Simulation summary

1. nitrogen vacancy (V_N) in the vicinity of the SiO2/GaN(1-100) interface, 0.6 Å into the GaN from interface 2, at a site bonded to 3 Ga + 1 Si: TASK (remark: one site in one model; a metastable level in HSE06; the defect moves or rebonds away from this site; includes a wider rearrangement of the stack; not converged with the cell's size; the same calculation in HSE06 missed its lab check) thermodynamic charge-state transition energy (+3/+2) from the valence band top of GaN 1.25 eV, thermodynamic charge-state transition energy (+2/+1) from the valence band top of GaN 0.96 eV
2. oxygen vacancy (V_O) in the vicinity of the Al2O3/GaN(0001) interface, 1.1 Å into the amorphous Al2O3 from interface 1, the Ga face, (0001), of GaN against Al2O3, at a site bonded to 2 Al + 1 Ga: DFT (r2SCAN) (remark: one site in one model; a metastable level in HSE06; includes a wider rearrangement of the stack; not converged with the cell's size; the same calculation in HSE06 missed its lab check) thermodynamic charge-state transition energy (+1/0) from the valence band top of GaN 1.76 eV